r2SCAN with spin–orbit coupling predicts that holes in AlRhF6 (space group R-3) (remark: The holes are so heavy that they may hop rather than move in bands, which the calculation assumes) has a Seebeck coefficient at 600 K and a carrier concentration of 1e+18 cm⁻³ of 871 μV K⁻¹, a Seebeck coefficient at 600 K and a carrier concentration of 1e+19 cm⁻³ of 673 μV K⁻¹, a Seebeck coefficient at 600 K and a carrier concentration of 1e+20 cm⁻³ of 474 μV K⁻¹ and a Seebeck coefficient at 600 K and a carrier concentration of 1e+21 cm⁻³ of 273 μV K⁻¹.
r2SCAN+rVV10 and r2SCAN gives Mg2TeSe (space group R3m) a frequency of the strongest IR mode of 259 1/cm, an intensity of the strongest IR band of 406 km/mol, a total IR intensity of 1094 km/mol and a wavenumber of the highest-lying longitudinal polar phonon of 329 1/cm.
r2SCAN+U gives O5 Ti2 V1 (space group No. 15) a mean onsite force constant of the titanium atoms of 323 N/m, a mean onsite force constant of the vanadium atoms of 231 N/m and a mean onsite force constant of the oxygen atoms of 201 N/m.
r2SCAN+U predicts that Ca1 Mn1 O8 P2 (space group No. 12) (remark: without LO-TO splitting) has a highest optical phonon frequency at Γ of 1198 1/cm.